Computed values

Task: estimate the r²SCAN+rVV10 with HSE06 band edges result for I-42d AgAlTe2(101) on P21/c Ba2Bi2O5(10-1).
Answer: valence offset (film less substrate) 0.19 eV and conduction offset (film less substrate) -0.57 eV

Task: estimate the r²SCAN+rVV10 with HSE06 band edges result for an α-Ge3N4(10-10)/tetragonal PbTiO3(100) stack.
Answer: valence offset (film less substrate) 0.06 eV and conduction offset (film less substrate) 1.03 eV

Task: estimate the r²SCAN+rVV10 with HSE06 band edges result for a tetragonal Pb2ZrTiO6(110) [perovskite (100)]/cubic NaCl(110) stack.
Answer: valence offset (film less substrate) 1.53 eV

Task: estimate the r²SCAN+rVV10 with HSE06 band edges result for a cubic ZnTe(110)/chalcopyrite CuAlTe2(110) stack.
Answer: valence offset (film less substrate) -0.17 eV and conduction offset (film less substrate) -0.24 eV

Task: estimate the r²SCAN+rVV10 with HSE06 band edges result for I-42d CuGaSe2(110) on I-42d ZnSnP2(110) (remark: not checked against measurements).
Answer: valence offset (film less substrate) 0.04 eV and conduction offset (film less substrate) -0.31 eV

Q: What does r²SCAN+rVV10 with HSE06 band edges give for an orthorhombic LaYO3(110)/tetragonal ZnSiAs2(100) stack?
A: The valence offset (film less substrate) is -2.31 eV and the conduction offset (film less substrate) is 2.35 eV.

Task: estimate the r²SCAN+rVV10 with HSE06 band edges result for a t-ZrO2(100)/cubic BN(110) stack.
Answer: valence offset (film less substrate) -1.67 eV and conduction offset (film less substrate) -1.77 eV

Q: What does r²SCAN+rVV10 with HSE06 band edges give for a trigonal MgBe2N2(0001)/hexagonal WSe2(0001) stack?
A: The valence offset (film less substrate) is 0.16 eV and the conduction offset (film less substrate) is 4.17 eV.

Q: What does r²SCAN+rVV10 with HSE06 band edges give for a cubic SiC2N4(110)/trigonal HfSe2(0001) stack?
A: The valence offset (film less substrate) is -3.05 eV and the conduction offset (film less substrate) is 1.52 eV.

Q: What does r²SCAN+rVV10 with HSE06 band edges give for a trigonal GeO2(10-11)/orthorhombic SrV2O6(001) stack?
A: The valence offset (film less substrate) is -0.93 eV and the conduction offset (film less substrate) is 0.30 eV.

Task: estimate the r²SCAN+rVV10 with HSE06 band edges result for a rhombohedral BaGeF6(01-12)/cubic GaAs(110) stack.
Answer: valence offset (film less substrate) -5.96 eV and conduction offset (film less substrate) 1.29 eV

In experiments on the interface of Si with Ge, the valence band offset is 0.22 eV (in size, 298 K, n-Ge on p-Si heterojunction, capacitance-voltage).
Q: What does r²SCAN+rVV10 with HSE06 band edges give for a cubic Ge(110)/cubic Si(110) stack, fit 3?
A: The valence offset (film less substrate) is 0.92 eV.